Simulation summary

## amorphous In-Ga-Zn oxide (In:Ga:Zn = 2:1:3), O atom (bonded to 2 Ga and 1 Zn; 3.36 Å from the defect) at interstitial H (charge -1; as a hydroxyl; nearest metals Zn at 2.3 Å, Zn at 2.3 Å, Zn at 2.5 Å, Zn at 2.6 Å and Zn at 2.8 Å)
HSE06 on r²SCAN geometries results
remark: such values missed their lab check; a learned potential made the glass; metals trap two of the electrons, and in HSE06 such forms are almost never as stable as charge +1; includes a lasting rearrangement of the glass
electric quadrupole coupling constant C_Q of the O-17 nucleus: 5.09 MHz

## amorphous gallium zinc oxide with an atomic Ga:Zn ratio of 5:1, O atom (bonded to 3 Ga; 3.59 Å from the defect) at interstitial H (charge +1; as a hydroxyl; nearest metals Ga at 2.3 Å, Ga at 2.5 Å, Zn at 2.6 Å, Ga at 2.6 Å and Zn at 3.1 Å)
LAK on r²SCAN geometries results
remark: such values missed their lab check; a learned potential made the glass
electric quadrupole coupling constant C_Q of the O-17 nucleus: -5.46 MHz

## amorphous Ga-Zn oxide (Ga:Zn = 1:5), O atom (bonded to 2 Ga and 1 Zn at 1.82 to 1.98 Å), defect-free, quenched sample 3
DFT-r2SCAN results
remark: such values missed their lab check; a learned potential made the glass
electric quadrupole coupling constant C_Q of the O-17 nucleus: 4.62 MHz
η (EFG): 0.48

## amorphous indium gallium oxide with an atomic In:Ga ratio of 1:2, O atom (bonded to 3 Ga at 1.89 to 1.96 Å), no defects, quench #8
HSE06 on r²SCAN geometries results
remark: such values missed their lab check; a learned potential made the glass
electric quadrupole coupling constant C_Q of the O-17 nucleus: 4.29 MHz

## amorphous Ga-Zn oxide (Ga:Zn = 1:2), O atom (neighbours Ga at 1.87 Å (which has 4 O), Zn at 1.90 Å (4 O), Zn at 2.03 Å (4 O); 3.64 Å from the defect) at an O vacancy (charge 0; the missing O was bonded to 1 Ga and 2 Zn; nearest metals Zn at 1.3 Å, Ga at 1.6 Å, Zn at 2.2 Å, Zn at 3.4 Å and Ga at 3.4 Å)
DFT-r2SCAN results
remark: such values missed their lab check; a learned potential made the glass
electric quadrupole coupling constant C_Q of the O-17 nucleus: 4.46 MHz
η (EFG): 0.51

## amorphous indium gallium zinc oxide with an atomic ratio of In:Ga:Zn = 4:1:1, O atom (bonded to 2 In and 1 Zn; 2.50 Å from the defect) at interstitial H (charge +1; as a hydroxyl; nearest metals Zn at 2.3 Å, Ga at 2.5 Å, In at 2.6 Å, In at 3.4 Å and In at 3.4 Å)
HSE06 on r²SCAN geometries results
remark: such values missed their lab check; a learned potential made the glass; includes a lasting rearrangement of the glass
electric quadrupole coupling constant C_Q of the O-17 nucleus: 3.87 MHz

## amorphous indium zinc oxide with an atomic In:Zn ratio of 5:1, O atom (bonded to 3 In and 1 Zn; 3.47 Å from the defect) at an O vacancy (charge 0; the missing O was bonded to 2 In and 1 Zn; nearest metals Zn at 1.7 Å, In at 2.1 Å, In at 2.5 Å, Zn at 2.7 Å and In at 3.0 Å)
LAK on r²SCAN geometries results
remark: such values missed their lab check; a learned potential made the glass; it may ionize in a larger cell
electric quadrupole coupling constant C_Q of the O-17 nucleus: 3.00 MHz

## amorphous gallium zinc oxide with an atomic Ga:Zn ratio of 1:1, O atom (bonded to 2 Ga and 1 Zn; 2.79 Å from the defect) (the lower in coupling of 2 such) at an O vacancy with one H 3.9 Å away (charge -1; as H on metal; the missing O was bonded to 3 Ga; the metals nearest to the vacant site are Ga at 1.3 Å, Ga at 1.5 Å, Zn at 1.8 Å, Zn at 3.2 Å and Zn at 3.3 Å)
HSE06 on r²SCAN geometries results
remark: such values missed their lab check; a learned potential made the glass; metals trap two of the electrons
electric quadrupole coupling constant C_Q of the O-17 nucleus: 5.03 MHz